Calculations on Mg2NbPd3(1 1 0) surface (P4/mmm) (8.2 Å film) with HSE06 yield a workfunction of 4.07 eV. Calculations on MgYPd2(1 1 0) surface (P4/mmm) (7.1 Å film) with PBEsol yield a workfunction of 3.71 eV.